HSE06@PBE run on SnZnGe2N4 in Cm finished: calculated electronic band gap = 0.7 eV
HSE06@PBE run on O6 Si2 Sn1 in No. 5, on the lattice of GeSi2O6 finished: calculated electronic band gap = 5.3 eV
LDA run on Bi2 Ga1 In1 O6 in No. 187 finished: calculated electronic band gap = 1.1 eV
LDA run on C1 N1 Th1 in No. 12, -1% biaxial strain in the (100) plane finished: calculated electronic band gap = 1.1 eV
LDA run on cubic BaTiO₃ finished: calculated electronic band gap = 1.7 eV [lab value: band gap 3.41 eV (thermal gap from high-temperature equilibrium conductivity (above 600 C), conductivity minimum vs PO2)]
PBE+D3(BJ) run on Sn2ZnO3 in P4/nmm, at 0.5 GPa finished: calculated electronic band gap = 0.0 eV
PBE0 run on ordered WS₁.₂₅Se₀.₇₅ in No. 156 finished: calculated electronic band gap = 1.7 eV
LDA run on Ag2 Au2 Na1 P4 in No. 164, on the lattice of NaAu2Cu2P4 finished: calculated electronic band gap = 0.0 eV
PBE+D3 run on Ag1 Ga1 O4 Zn2 in No. 10, at 2 GPa finished: calculated electronic band gap = 0.6 eV
GGA-PBE run on S in No. 221, +0.5% uniaxial strain along [111] finished: calculated electronic band gap = 0.0 eV [lab value: unstrained S (Fddd): band gap 2.6 eV (300 K)]
rev-vdW-DF2 run on N1 Nb1 in No. 109 finished: calculated electronic band gap = 0.3 eV [lab value: N1 Nb1 (phase not stated): band gap 0 eV (a metal, no gap)]
HSE06@PBE run on Hf2ZrO6 in P-3m1 finished: calculated electronic band gap = 5.5 eV